DFT results

ZnNbF6 in P-1 by r2SCAN+rVV10 -> ρ 4.38 g/cm³, energy above the lowest-energy combination of other phases 25 meV/atom, cohesive energy (E_coh) 4.74 eV/atom
AgBiTeSe in R3m by r2SCAN+rVV10 -> ρ 8.16 g/cm³, energy above the lowest-energy combination of other phases 24 meV/atom, cohesive energy (E_coh) 2.98 eV/atom
NiSnSb2S6 in C2/m by r2SCAN+rVV10 -> ρ 4.91 g/cm³, energy above the lowest-energy combination of other phases 26 meV/atom, cohesive energy (E_coh) 3.64 eV/atom
MgAuScSiS4 in P1 by r2SCAN+rVV10 -> ρ 4.33 g/cm³, energy above the lowest-energy combination of other phases 86 meV/atom, cohesive energy (E_coh) 4.63 eV/atom, Fermi-level density of states 0.04 per eV per atom
CuSiO in C2, no spin by DFT (r2SCAN) -> ρ 4.32 g/cm³, cohesive energy (E_coh) 5.27 eV/atom, Fermi-level density of states 0.113 per eV per atom
Ti5Co8Rh2In5 in R-3m by DFT (r2SCAN) -> ρ 8.53 g/cm³, energy above the lowest-energy combination of other phases 62 meV/atom, cohesive energy (E_coh) 4.51 eV/atom, Fermi-level density of states 0.39 per eV per atom
MgAs2O6 in P-31m by r2SCAN+U -> ρ 5.00 g/cm³
BaPd2Al2 in I4/mmm by DFT (r2SCAN) -> ρ 6.11 g/cm³, energy above the lowest-energy combination of other phases 64 meV/atom, cohesive energy (E_coh) 4.18 eV/atom, Fermi-level density of states 0.46 per eV per atom
Nb5Pd in Cmmm, non-spin-polarized by DFT (r2SCAN) -> ρ 9.03 g/cm³, cohesive energy (E_coh) 6.11 eV/atom, Fermi-level density of states 0.743 per eV per atom
FeGeF7 in P21/m by r2SCAN+U+rVV10 -> ρ 3.72 g/cm³, energy above the lowest-energy combination of other phases 10 meV/atom
Hg2ZnO3 in Pc by r2SCAN+rVV10 -> ρ 9.83 g/cm³, energy above the lowest-energy combination of other phases 28 meV/atom, cohesive energy (E_coh) 2.78 eV/atom
AlP3O6F6 in R-3c by r2SCAN+rVV10 -> ρ 2.18 g/cm³, energy above the lowest-energy combination of other phases -21 meV/atom, cohesive energy (E_coh) 5.12 eV/atom
Ag4CoS3 in P21/c by r2SCAN+rVV10 -> ρ 6.81 g/cm³, energy above the lowest-energy combination of other phases 44 meV/atom, cohesive energy (E_coh) 3.56 eV/atom, Fermi-level density of states 0.12 per eV per atom
Bi2NbO5 in P21/c by r2SCAN+rVV10 -> ρ 8.35 g/cm³, energy above the lowest-energy combination of other phases 45 meV/atom, cohesive energy (E_coh) 5.27 eV/atom
C6Te2F12 in P21/c by r2SCAN+rVV10 -> ρ 3.37 g/cm³, energy above the lowest-energy combination of other phases 325 meV/atom, cohesive energy (E_coh) 4.42 eV/atom
Ru2P3 in C2/m by r2SCAN+rVV10 -> ρ 6.81 g/cm³, cohesive energy (E_coh) 5.36 eV/atom, Fermi-level density of states 0.289 per eV per atom
Fe3NbO6 in Cc by DFT (r2SCAN) -> ρ 5.24 g/cm³, energy above the lowest-energy combination of other phases 87 meV/atom, cohesive energy (E_coh) 5.68 eV/atom
(H3O)Ru3O6(SO4)2 in R3m by r2SCAN+rVV10 -> ρ 4.02 g/cm³, energy above the lowest-energy combination of other phases 55 meV/atom, cohesive energy (E_coh) 4.41 eV/atom, Fermi-level density of states 0.09 per eV per atom
Ag5AlS4 in Cc by r2SCAN+rVV10 -> ρ 5.88 g/cm³, energy above the lowest-energy combination of other phases 52 meV/atom, cohesive energy (E_coh) 3.57 eV/atom
Ca3N2 in R-3c by DFT (r2SCAN) -> ρ 2.72 g/cm³, energy above the lowest-energy combination of other phases 17 meV/atom, cohesive energy (E_coh) 4.10 eV/atom; vs lab value: Ca3N2 (Ia-3): density 2.63 g/cm³ (given as specific gravity)
NaSrI3 in R-3 by DFT (r2SCAN) -> ρ 3.80 g/cm³, energy above the lowest-energy combination of other phases 13 meV/atom, cohesive energy (E_coh) 3.08 eV/atom
Zr7B3 in R-3m by DFT (r2SCAN) -> ρ 6.31 g/cm³, energy above the lowest-energy combination of other phases 30 meV/atom, cohesive energy (E_coh) 6.29 eV/atom, Fermi-level density of states 0.50 per eV per atom
Ta2RuAu in P4/mmm by DFT (r2SCAN) -> ρ 16.85 g/cm³, energy above the lowest-energy combination of other phases 96 meV/atom, cohesive energy (E_coh) 6.60 eV/atom, Fermi-level density of states 0.59 per eV per atom
NbFeSn4 in P4/nbm by DFT (r2SCAN) -> ρ 8.16 g/cm³, cohesive energy (E_coh) 3.93 eV/atom, Fermi-level density of states 0.692 per eV per atom
SrAs2O6 in P63/mcm by r2SCAN+rVV10 -> ρ 4.99 g/cm³, cohesive energy (E_coh) 4.79 eV/atom
U4Co3Ni in R3 by DFT (r2SCAN) -> ρ 15.94 g/cm³, energy above the lowest-energy combination of other phases 25 meV/atom, cohesive energy (E_coh) 5.23 eV/atom, Fermi-level density of states 0.94 per eV per atom
ScHf(CN2)2N in Cc by r2SCAN+rVV10 -> ρ 5.25 g/cm³, energy above the lowest-energy combination of other phases 178 meV/atom, cohesive energy (E_coh) 6.48 eV/atom
alpha-Mg2P2O7 in P21/c by DFT (r2SCAN) -> ρ 3.09 g/cm³, energy above the lowest-energy combination of other phases -24 meV/atom, cohesive energy (E_coh) 5.51 eV/atom; vs lab value: density 3.058 g/cm³ (monoclinic)
Nb2FeCo2Sb3 in R3m by DFT (r2SCAN) -> ρ 7.71 g/cm³, energy above the lowest-energy combination of other phases 212 meV/atom, cohesive energy (E_coh) 4.43 eV/atom, Fermi-level density of states 0.23 per eV per atom
V3Fe3Sn4 in P-3m1 by DFT (r2SCAN) -> ρ 7.71 g/cm³, energy above the lowest-energy combination of other phases 118 meV/atom, cohesive energy (E_coh) 4.08 eV/atom, Fermi-level density of states 0.42 per eV per atom
Al2BiSb in R-3m by r2SCAN+rVV10 -> ρ 5.15 g/cm³, energy above the lowest-energy combination of other phases 106 meV/atom, cohesive energy (E_coh) 3.22 eV/atom
FeNi2Pt2 in Cmmm by DFT (r2SCAN) -> ρ 14.48 g/cm³, energy above the lowest-energy combination of other phases 65 meV/atom, cohesive energy (E_coh) 5.25 eV/atom, Fermi-level density of states 0.80 per eV per atom